Within r2SCAN on r2SCAN+rVV10 geometries, a C atom (in a molecule with no bond to the surface; bonded to 3 H and C; one of 2 alike) of intact adsorbed Ru(EtCp)2 on a-HfO2 with OH coverage of 6.7 nm⁻² (at a coverage of 0.84/nm²) (remark: one small patch, and a learned potential made the glass) is found to have a ground-state partial charge on C from Bader analysis of 0.04 e, a final-state partial charge on C from Bader analysis, including the charge of the core hole of -1.10 e, an increase in the adsorbate's Bader electron population with the core hole (an overestimate of the charge transfer) of 0.06 and a range of initial-state C 1s core-level shifts among like atoms (max − min) of 0.11 eV.

Within r2SCAN on r2SCAN+rVV10 geometries, a C atom (in C2H6GaO3; bonded to 3 H and O) of the adsorbed product of the step O-GaMe2* + O3 → O-GaMe(OOOMe)* (earlier: GaMe3 binds at O-H and loses Me as CH4) on α-cristobalite SiO2(101) with 4.9 single silanols per nm² (coverage 0.61 per nm²) (remark: the product may have lower forms) is found to have a ground-state partial charge on C from Bader analysis of 0.44 e, a final-state partial charge on C from Bader analysis, including the charge of the core hole of -0.61 e and an increase in the adsorbate's Bader electron population with the core hole (an overestimate of the charge transfer) of 0.07.